crystal & symmetry & theory & maximum on-site magnetic moment [μ_B] & magnetic polarization J [T] & absolute spin polarisation at the Fermi level [%] & energy of the lowest non-ferromagnetic order relative to the ferromagnetic state [meV per magnetic atom] \\
\hline
LuHfFe3Ga & P-3m1 & r²SCAN & 2.45 & 0.00 & 0.0 & -55 \\